DFT results

1. Rb3NbTe4 (I-43m): DFT-LDA (remark: doubtful: it includes the strain energy of another functional's geometry) E$_f$ -0.71 eV/atom